detachment of C2H5 from surface-bound Al(C2H5), with both C2H5 and Al staying adsorbed, on Al/Sc-terminated Al3Sc(111)
functional: optB88-vdW//rev-vdW-DF2
remark: this method puts whole depositions too far uphill
reaction energy (each species adsorbed separately): 0.25 eV

low-density amorphous InGaZnO4 (4.75 g/cm³), In atom (with a share of the trapped electrons; neighbours O at 2.08, 2.17, 2.27 and 2.54 Å; nearest metal Ga at 2.61 Å; 1.46 Å from the defect) at an O vacancy (charge 0; the missing O was bonded to 2 In and 1 Ga; nearest metals In at 1.5 Å, Ga at 1.9 Å, Zn at 3.0 Å, In at 3.1 Å and Ga at 3.4 Å)
functional: r2SCAN meta-GGA
remark: not checked against measurements; a learned potential made the glass; includes a lasting rearrangement of the glass; with the core hole its sign may differ
initial-state In 1s binding-energy shift (relative to its element's mean in the defect-free film): 0.16 eV
initial-state In 1s binding-energy shift (relative to the same atom without the defect): 0.13 eV